DFT results

Calculations on triclinic CaGe2O5 (T = 600 K) with r²SCAN yield a frequency below which heat is carried (50%) of 82 cm-1 and a frequency below which heat is carried (90%) of 273 cm-1.
With r²SCAN, we obtain for Li3FeN2 (Ibam) (T = 300 K) a frequency below which heat is carried (50%) of 134 cm-1 and a frequency below which heat is carried (90%) of 338 cm-1.
Calculations on SrZnAs2O7 (P21/c) (T = 300 K) with r²SCAN yield a frequency below which heat is carried (50%) of 47 cm-1 and a frequency below which heat is carried (90%) of 126 cm-1.
Calculations on LiSrAlF6 (P-31c) (T = 300 K) with r²SCAN yield a frequency below which heat is carried (50%) of 48 cm-1 and a frequency below which heat is carried (90%) of 131 cm-1.
With r²SCAN, we obtain for Sr3SmRhO6 (R-3c) (T = 300 K) a frequency below which heat is carried (50%) of 65 cm-1 and a frequency below which heat is carried (90%) of 169 cm-1.
With r²SCAN, we obtain for BaSc2S4 (Cmcm) (T = 300 K) a frequency below which heat is carried (50%) of 56 cm-1 and a frequency below which heat is carried (90%) of 196 cm-1.
Calculations on CaAl2Te4 (P4/nbm) (T = 300 K) with r2SCAN+rVV10 yield a frequency below which heat is carried (50%) of 39 cm-1 and a frequency below which heat is carried (90%) of 302 cm-1.
With r²SCAN, we obtain for Ag6GeO4(SO4) (I41/amd) (T = 300 K) a frequency below which heat is carried (50%) of 36 cm-1 and a frequency below which heat is carried (90%) of 170 cm-1.
With r²SCAN, we obtain for SrNb2O6 (C2/m) (T = 600 K) a frequency below which heat is carried (50%) of 69 cm-1 and a frequency below which heat is carried (90%) of 502 cm-1.
With r²SCAN, we obtain for CaYCuTeS2 (Cmcm) (at 300 K) a frequency below which heat is carried (50%) of 46 cm-1 and a frequency below which heat is carried (90%) of 112 cm-1.
With r2SCAN+rVV10, we obtain for HgCd2Te3 (Cmc21) (T = 300 K) a frequency below which heat is carried (50%) of 17 cm-1 and a frequency below which heat is carried (90%) of 73 cm-1.
Calculations on BaSeO4 (P21/c) (T = 300 K) with r²SCAN yield a frequency below which heat is carried (50%) of 40 cm-1 and a frequency below which heat is carried (90%) of 367 cm-1.
With r2SCAN+U, we obtain for double perovskite Sr2FeSbO6 (P21/c) (T = 600 K) a frequency below which heat is carried (50%) of 89 cm-1 and a frequency below which heat is carried (90%) of 377 cm-1.
Calculations on Mn3Cr2Si3O12 garnet (T = 300 K) with r2SCAN+U yield a frequency below which heat is carried (50%) of 66 cm-1 and a frequency below which heat is carried (90%) of 343 cm-1.
Calculations on BaY2Ge3O10 (P21/m) (T = 300 K) with r²SCAN yield a frequency below which heat is carried (50%) of 49 cm-1 and a frequency below which heat is carried (90%) of 186 cm-1.
With r2SCAN+rVV10, we obtain for Ca3In2As4 (Pnnm) (T = 600 K) a frequency below which heat is carried (50%) of 42 cm-1 and a frequency below which heat is carried (90%) of 158 cm-1.